The (110) surface of PtPdNi2 (space group Pmmm) (4.3 Å film) was studied in PBE, where its net magnetization equals 0.60 μ_B/atom.